Computed values

compound & system & method & remark & result \\
\hline
the aqueous equilibrium [Pb(NH3)5]²⁺ + NH3 ⇌ [Pb(NH3)6]²⁺ & - & ωB97M-V/SMD//B3LYP-D4 with no outer waters & this method missed its lab check; the method's mean absolute error on like measurements is 8.1 log units & log10 of the binding constant at 25 °C -2.6; standard Gibbs energy of reaction at 25 °C 14.9 kJ/mol \\
clean TiN(100) & reaction HfCl4 → HfCl3* + Cl* at a full inhibitor layer of butanal (bound by butanal → C4H7O* + ½ H2; 5.6 per nm²), less one molecule per cell,, cell footprint 1.78 nm², gas pressure set to 10 Pa & transition-state theory on rev-vdW-DF2//r2SCAN+rVV10 & not checked against measurements; from a constrained structure, not a true saddle; other bonds change too; with estimated vibrations & log10 of the rate constant of the reaction from the adsorbed state in s⁻¹ (250 °C) 10.9; log10 of the reverse rate constant in s⁻¹ (250 °C) 0.6; log10 of the forward rate per site in s⁻¹, ignoring the reverse reaction (250 °C) -0.1 \\